DFT results

Calculations on an O atom (bonded to 2 Ga and 1 Zn; 3.32 Å from the defect) at interstitial H (charge +1; as a hydroxyl; nearest metals Ga at 2.5 Å, In at 2.7 Å, In at 2.7 Å, In at 2.8 Å and Zn at 3.1 Å) in InGaZnO4 in a low-density amorphous state at 5.53 g/cm³ with r2SCAN (remark: such values missed their lab check; a learned potential made the glass) yield an oxygen-17 quadrupolar coupling C_Q of -5.12 MHz and an electric field gradient asymmetry parameter of 0.78.